PBE predicts that the (001) surface of cubic copper (Cu) in Fm-3m (14.5 Å thick film) has a mean nearest-neighbor separation of 2.550 Å, a vertical distance between the film's topmost and bottommost nuclei of 12.65 Å and a shortest interatomic distance of 2.532 Å.